DFT results

| Compound | Symmetry | Case | Theory | Density of states within about 0.2 eV of the Fermi level [states/eV per atom] |
|---|---|---|---|---|
| HfSeTe | P3m1 | 2D form, 5 layers | DFT (PBEsol) | 0.225 |